First-principles data

Crystal & Symmetry & System & Functional & Remark & Result \\
\hline
TaTiSiC3 & P3m1 & - & vdW-DF2 & - & computed E_gap 0.00 eV \\
Ni2C & I4/mcm & - & OFR2 & - & computed E_gap 0.00 eV \\
Pb3Zn2S5 & R3m & - & rVV10 & - & volume 25.3 Å^3/atom \\
TaTiWMo & F-43m & - & WC & - & density of states within about 0.2 eV of the Fermi energy 1.202 states/eV per atom; mean Fermi speed 5.114 10⁵ m/s \\
YZnNiSn2 & I-4m2 & in the YZnNiGe2 lattice & PBEsol & - & min. optical phonon freq. at Γ (imag. as negative) -66.98 cm⁻¹ \\
SrAlN & P4/nmm & - & r2SCAN & - & D_calc 3.804 g/cc; mean NN distance 2.078 Å; length of lattice vector a 3.781 Å; lattice constant c 7.855 Å; average Al-site bond length (first coordination sphere) 1.796 Å \\
YAsO3 & R3m & - & RS-DDH & - & computed E_gap 6.72 eV \\
LaCoAl5 & P4/mmm & at 6 GPa & MACE-MPA-0 (machine-learned potential) & without LO-TO splitting & highest-frequency Γ mode without LO–TO splitting 395 cm⁻¹ \\
antiperovskite Ca3SnO & - & uniaxial [111] strain of -4.5% & GAM & - & min. optical phonon freq. at Γ (imag. as negative) 122.5 cm⁻¹ \\
LaNb2Ru3 & P4/mmm & - & r2SCAN & - & length of lattice vector a 3.166 Å; lattice constant c 10.77 Å; D_calc 9.661 g/cc; mean NN distance 2.737 Å; mean separation ⟨d⟩ between lanthanum and its 14 closest neighbors 3.298 Å \\
CaMg2Pd3 & P4/mmm & in the CaMg2Ag3 lattice & LDA & - & computed E_gap 0.00 eV \\
SrLa2ZrO6 & R3 & - & SevenNet-l3i5 (machine-learned potential) & without LO-TO splitting & highest-frequency Γ mode without LO–TO splitting 585 cm⁻¹ \\
SrBiAsO6 & P312 & (0001) plane strained biaxially by -2.4% & r2SCAN+D3(BJ) & - & computed E_gap 2.70 eV \\
HgZn4SeTe4 & Cm & (001) plane strained biaxially by -0.75% & HSE06 & - & computed E_gap 1.30 eV \\
SrRhGa & P4/nmm & - & LDA & without LO-TO splitting & highest-frequency Γ mode without LO–TO splitting 239 cm⁻¹ \\
MgZr3N & Pm-3m & - & r2SCAN & without LO-TO splitting & highest-frequency Γ mode without LO–TO splitting 518 cm⁻¹ \\
Ta3WN4 & P-6m2 & - & PET-MAD-S 1.6 (machine-learned potential) & - & elastic stiffness c44 168.6 GPa; Voigt-Reuss-Hill Poisson ratio ν_VRH 0.224; longitudinal acoustic velocity (polycrystalline average) 5.845 km/s; S-wave velocity of the polycrystalline material 3.487 km/s; Debye temperature from elastic constants 523.3 K \\
LuZrTi2P2 & I4mm & (001) plane strained biaxially by -1.5% & MACE-MPA-0 (machine-learned potential) & without LO-TO splitting & highest-frequency Γ mode without LO–TO splitting 347 cm⁻¹ \\
Cd3N & P-6m2 & - & PBEsol & without LO-TO splitting & highest-frequency Γ mode without LO–TO splitting 345 cm⁻¹ \\
Ba2Zn & Amm2 & - & PET-OMat-S (machine-learned potential) & doubtful: it relaxed to a cell whose proportions differ from the given one's by over 8% & polycrystalline shear modulus in the Voigt-Reuss-Hill approximation 5.92 GPa; E_VRH 15.11 GPa; Voigt-Reuss-Hill Poisson ratio ν_VRH 0.276; longitudinal acoustic velocity (polycrystalline average) 2.212 km/s; S-wave velocity of the polycrystalline material 1.229 km/s; Debye temperature from elastic constants 112.1 K \\
beryllium selenide & P-3m1 & - & HSE06+D3(BJ) & doubtful: it includes the strain energy of another functional's geometry & total energy per atom referenced to the zinc-blende (B3) structure 123.5 meV/atom \\
Cu2MnGeSe3Te & Cm & - & r2SCAN & without LO-TO splitting & highest-frequency Γ mode without LO–TO splitting 250 cm⁻¹ \\
Li2BaP2 & I4/mmm & - & PET-OMAD-S (machine-learned potential) & without LO-TO splitting & highest-frequency Γ mode without LO–TO splitting 406 cm⁻¹ \\
ScHf4Ti & Amm2 & (100) plane strained biaxially by -2.4% & PBEsol & - & volume 20.3 Å^3/atom \\